* bare Ru(0001), surface Ru atom (bonded to H and 9 Ru; level with the adsorbate-free surface's top heavy atom) beside intact adsorbed SiHMe3, coverage 0.99 per nm²: RPBE ΔSCF on r²SCAN+rVV10 geometries (remark: its lab check passed, but had no case like this; at best metastable, as a reacted form is lower) Ru 3d5/2 XPS peak position on a Fermi-referenced binding-energy scale calibrated with one measured line 279.68 eV, ΔBE(Ru 3d5/2) vs. the substrate peak -0.31 eV
* clean (110)-oriented RuAl surface, surface Ru atom (bonded to 6 Al and 4 Ru, and to Ti of the adsorbate; 0.1 Å below the adsorbate-free surface's top heavy atom) beside intact adsorbed Ti(OMe)4, coverage = 1.00/nm2: r²SCAN ΔSCF on r²SCAN+rVV10 geometries (remark: its lab check passed, but had no case like this; its calibration, in a metal, may not carry over) Ru 3d5/2 XPS peak position on a Fermi-referenced binding-energy scale calibrated with one measured line 278.80 eV